Relaxed structures from a DFT study of the etch step (*Ge)GeBr3 + H(g) → *Ge• + GeHBr3(g) (H• breaking the last Ge-Ge back bond) on Ge(111), with one H on each top Ge atom

They can include metastable forms and reference structures, such as a clean host or a free molecule. Learned potentials proposed many of the starting structures, and made any amorphous part.

A slab (Br3Ge55H17), relaxed in r2SCAN+rVV10 with the first 27 atoms held:
75
Lattice="11.9997 0 0 -5.9999 10.3921 0 0 0 25" pbc="T T F"
H 0 0 6
H 4 0 6
H 8 0 6
H -2 3.464 6
H 2 3.464 6
H 6 3.464 6
H -4 6.928 6
H 0 6.928 6
H 4 6.928 6
Ge 0 0 7.541
Ge 4 0 7.541
Ge 8 0 7.541
Ge -2 3.464 7.541
Ge 2 3.464 7.541
Ge 6 3.464 7.541
Ge -4 6.928 7.541
Ge 0 6.928 7.541
Ge 4 6.928 7.541
Ge 0 2.309 8.358
Ge 4 2.309 8.358
Ge 8 2.309 8.358
Ge -2 5.773 8.358
Ge 2 5.773 8.358
Ge 6 5.773 8.358
Ge -4 9.237 8.358
Ge 0 9.237 8.358
Ge 4 9.237 8.358
Ge -0.002 2.31 10.794
Ge 4.002 2.311 10.787
Ge 8.006 2.31 10.794
Ge -1.998 5.768 10.794
Ge 2 5.771 10.801
Ge 6.004 5.771 10.801
Ge -4.001 9.235 10.787
Ge 0.004 9.234 10.787
Ge 4.002 9.238 10.801
Ge 2.004 1.152 11.586
Ge 6.002 1.152 11.586
Ge 10.003 1.153 11.624
Ge 0.003 4.616 11.624
Ge 4.003 4.618 11.623
Ge 8.004 4.616 11.624
Ge -1.997 8.081 11.586
Ge 2.004 8.08 11.622
Ge 6.002 8.08 11.623
Ge 2.01 1.148 14.011
Ge 5.998 1.148 14.01
Ge -1.996 8.087 14.011
Ge 10.004 1.151 14.068
Ge 0.005 4.616 14.068
Ge 4.005 4.582 14.077
Ge 8.006 4.614 14.068
Ge 1.974 8.097 14.076
Ge 6.034 8.095 14.077
Ge 0.023 0.019 14.841
Ge 7.987 0.02 14.84
Ge 1.995 3.434 14.84
Ge 6.018 3.433 14.841
Ge -1.993 3.459 14.85
Ge -3.965 6.926 14.84
Ge -0.025 6.928 14.84
Ge 4.004 6.925 14.785
Ge -1.995 10.389 14.806
H -1.993 10.388 16.346
H 0.09 0.05 16.374
H 7.925 0.051 16.374
H 2.001 3.36 16.374
H 6.016 3.358 16.374
H -1.991 3.458 16.391
H -3.901 6.965 16.374
H -0.083 6.966 16.374
Ge 4.007 6.924 17.243
Br 2.157 5.858 18.157
Br 5.856 5.854 18.155
Br 4.01 9.058 18.157

A slab (Br3Ge55H17), relaxed in r2SCAN+rVV10 with the first 27 atoms held:
75
Lattice="11.9997 0 0 -5.9999 10.3921 0 0 0 25" pbc="T T F"
H 0 0 6
H 4 0 6
H 8 0 6
H -2 3.464 6
H 2 3.464 6
H 6 3.464 6
H -4 6.928 6
H 0 6.928 6
H 4 6.928 6
Ge 0 0 7.541
Ge 4 0 7.541
Ge 8 0 7.541
Ge -2 3.464 7.541
Ge 2 3.464 7.541
Ge 6 3.464 7.541
Ge -4 6.928 7.541
Ge 0 6.928 7.541
Ge 4 6.928 7.541
Ge 0 2.309 8.358
Ge 4 2.309 8.358
Ge 8 2.309 8.358
Ge -2 5.773 8.358
Ge 2 5.773 8.358
Ge 6 5.773 8.358
Ge -4 9.237 8.358
Ge 0 9.237 8.358
Ge 4 9.237 8.358
Ge 0.003 2.307 10.788
Ge 4.002 2.311 10.793
Ge 8.001 2.307 10.788
Ge -1.998 5.773 10.788
Ge 2.004 5.773 10.8
Ge 6 5.773 10.8
Ge -4.001 9.235 10.793
Ge 0.004 9.234 10.793
Ge 4.002 9.233 10.8
Ge 2.005 1.152 11.6
Ge 6.002 1.152 11.6
Ge 10.003 1.154 11.601
Ge 0.002 4.616 11.6
Ge 4.003 4.618 11.632
Ge 8.005 4.616 11.601
Ge -1.997 8.082 11.6
Ge 2.005 8.08 11.632
Ge 6.002 8.079 11.632
Ge 6.001 1.15 14.032
Ge 2.006 1.15 14.032
Ge 10.004 1.156 14.033
Ge 0 4.613 14.032
Ge 8.01 4.612 14.033
Ge -1.996 8.084 14.032
Ge 4.005 4.584 14.091
Ge 1.977 8.095 14.091
Ge 6.032 8.094 14.09
Ge 0.005 0.024 14.84
Ge 8.005 0.025 14.839
Ge 1.981 3.446 14.839
Ge 6.032 3.445 14.84
Ge -1.993 3.459 14.822
Ge -3.968 6.909 14.839
Ge -0.02 6.91 14.839
Ge 4.005 6.924 14.813
Ge -1.995 10.389 14.825
H 0.01 0.076 16.374
H 8.005 0.076 16.374
H 1.938 3.416 16.373
H 6.078 3.414 16.374
H -1.991 3.459 16.363
H -3.918 6.883 16.373
H -0.066 6.884 16.374
H -1.992 10.388 16.366
Ge 4.008 6.923 17.291
Br 4.01 4.796 18.222
Br 2.165 7.985 18.222
Br 5.849 7.988 18.222

A slab (Br3Ge55H17), relaxed in r2SCAN+rVV10 with the first 27 atoms held:
75
Lattice="11.9997 0 0 -5.9999 10.3921 0 0 0 27.5" pbc="T T F"
H 0 0 6
H 4 0 6
H 8 0 6
H -2 3.464 6
H 2 3.464 6
H 6 3.464 6
H -4 6.928 6
H 0 6.928 6
H 4 6.928 6
Ge 0 0 7.541
Ge 4 0 7.541
Ge 8 0 7.541
Ge -2 3.464 7.541
Ge 2 3.464 7.541
Ge 6 3.464 7.541
Ge -4 6.928 7.541
Ge 0 6.928 7.541
Ge 4 6.928 7.541
Ge 0 2.309 8.358
Ge 4 2.309 8.358
Ge 8 2.309 8.358
Ge -2 5.773 8.358
Ge 2 5.773 8.358
Ge 6 5.773 8.358
Ge -4 9.237 8.358
Ge 0 9.237 8.358
Ge 4 9.237 8.358
Ge -0.001 2.31 10.794
Ge 4.002 2.311 10.788
Ge 8.006 2.31 10.794
Ge -1.998 5.767 10.794
Ge 2 5.771 10.801
Ge 6.005 5.771 10.801
Ge -4 9.235 10.787
Ge 0.005 9.235 10.787
Ge 4.002 9.238 10.801
Ge 2.005 1.153 11.587
Ge 6.003 1.152 11.586
Ge 10.003 1.153 11.624
Ge 0.003 4.616 11.623
Ge 4.004 4.618 11.622
Ge 8.005 4.616 11.624
Ge -1.996 8.081 11.586
Ge 2.005 8.08 11.622
Ge 6.003 8.079 11.623
Ge 2.01 1.149 14.012
Ge 5.998 1.148 14.011
Ge -1.995 8.088 14.011
Ge 10.005 1.151 14.068
Ge 0.006 4.616 14.067
Ge 4.006 4.582 14.076
Ge 8.006 4.615 14.068
Ge 1.974 8.097 14.076
Ge 6.035 8.096 14.077
Ge 0.024 0.019 14.841
Ge 7.988 0.02 14.84
Ge 1.996 3.434 14.84
Ge 6.019 3.433 14.841
Ge -1.992 3.459 14.849
Ge -3.964 6.926 14.841
Ge -0.024 6.928 14.84
Ge 4.005 6.925 14.782
Ge -1.994 10.389 14.806
H -1.991 10.387 16.346
H 0.09 0.051 16.375
H 7.926 0.051 16.374
H 2.001 3.361 16.374
H 6.018 3.358 16.374
H -1.99 3.459 16.39
H -3.899 6.964 16.374
H -0.083 6.966 16.373
Ge 4.009 6.924 17.24
Br 2.159 5.86 18.155
Br 5.856 5.854 18.152
Br 4.012 9.059 18.153

A slab (Br3Ge55H18, net moment 1 μB), relaxed in r2SCAN+rVV10 with the first 27 atoms held:
76
Lattice="11.9997 0 0 -5.9999 10.3921 0 0 0 27.5" pbc="T T F"
H 0 0 6
H 4 0 6
H 8 0 6
H -2 3.464 6
H 2 3.464 6
H 6 3.464 6
H -4 6.928 6
H 0 6.928 6
H 4 6.928 6
Ge 0 0 7.541
Ge 4 0 7.541
Ge 8 0 7.541
Ge -2 3.464 7.541
Ge 2 3.464 7.541
Ge 6 3.464 7.541
Ge -4 6.928 7.541
Ge 0 6.928 7.541
Ge 4 6.928 7.541
Ge 0 2.309 8.358
Ge 4 2.309 8.358
Ge 8 2.309 8.358
Ge -2 5.773 8.358
Ge 2 5.773 8.358
Ge 6 5.773 8.358
Ge -4 9.237 8.358
Ge 0 9.237 8.358
Ge 4 9.237 8.358
Ge -0.002 2.31 10.794
Ge 4.002 2.311 10.788
Ge 8.006 2.31 10.794
Ge -1.998 5.768 10.794
Ge 2 5.771 10.801
Ge 6.004 5.771 10.801
Ge -4 9.235 10.788
Ge 0.004 9.235 10.788
Ge 4.002 9.238 10.801
Ge 2.004 1.152 11.587
Ge 6.003 1.152 11.586
Ge 10.004 1.153 11.624
Ge 0.003 4.616 11.624
Ge 4.004 4.618 11.622
Ge 8.005 4.616 11.624
Ge -1.996 8.081 11.586
Ge 2.005 8.08 11.622
Ge 6.003 8.08 11.622
Ge 2.011 1.148 14.012
Ge 5.998 1.148 14.011
Ge -1.995 8.087 14.011
Ge 10.005 1.151 14.068
Ge 0.006 4.616 14.068
Ge 4.006 4.58 14.076
Ge 8.007 4.615 14.068
Ge 1.974 8.098 14.076
Ge 6.036 8.096 14.076
Ge 0.024 0.019 14.841
Ge 7.988 0.02 14.84
Ge 1.995 3.433 14.841
Ge 6.019 3.433 14.841
Ge -1.992 3.459 14.85
Ge -3.964 6.926 14.841
Ge -0.024 6.928 14.84
Ge 4.005 6.925 14.781
Ge -1.994 10.388 14.807
H -1.992 10.387 16.348
H 0.09 0.05 16.374
H 7.926 0.051 16.374
H 2.001 3.36 16.374
H 6.019 3.358 16.374
H -1.99 3.458 16.391
H -3.899 6.965 16.374
H -0.082 6.966 16.374
Ge 4.007 6.922 17.238
Br 2.156 5.856 18.148
Br 5.857 5.854 18.149
Br 4.008 9.059 18.149
H 4.022 6.969 20.558
